First-principles data

Ag3As in Pmm2, #25 (+1% biaxial strain in the (001) plane) was studied in r²SCAN, where its maximum distance from As to its first-shell neighbors equals 3.018 angstrom and its out-of-plane strain ε_⊥ for the (001) orientation equals -1.384 %.
Within PET-MAD-S 1.6 (machine-learned potential), fluorite-type CoSi2 (-0.75% biaxial strain in the (110) plane) is found to have an energy relative to the unstrained structure of 1.345 meV atom⁻¹ and a mean in-plane stress σ_∥ (positive = tensile) of -2.294 GPa.